Computed values

Compound; Space group; Theory; Result
MgWB4; #191; r2SCAN; absorptive part ε2 of the interband dielectric function averaged from 800 to 2500 nm 32
Sr11Bi10; #139; r²SCAN+rVV10; net spin magnetisation including spin-orbit coupling 0.00 μB per formula unit